{"formula": "TiN", "sg": "Fm-3m", "case": "B step (close-packed, with a triangular microfacet) on the Ti-ended (111) surface, unreconstructed, one layer high, from the vicinal (331) surface with terraces 6.0 Å wide, lowest-energy edge termination in PBEsol at midway chemical potentials, whose least coordinated atom is Ti with 3 neighbours, with 0.67 more N atoms per period than the crystal and its terraces would have", "xc": "PBEsol", "lowering of the step energy by relaxation (per period) [meV]": 314, "number of missing neighbours per period (within 2.53 Å, beyond the terraces')": 0.00, "step period [Å]": 2.98, "step height [Å]": 2.43}
{"formula": "cubic Pt", "sg": "Fm-3m", "case": "open [11-2] step on the (111) surface, vicinal model: unreconstructed (132), single-height steps, terrace width = 5.5 Å", "xc": "PBEsol", "lowering of the step energy by relaxation (per period) [meV]": 333, "number of missing neighbours per period (within 3.32 Å, beyond the terraces')": 4, "step period [Å]": 4.80, "step height [Å]": 2.26}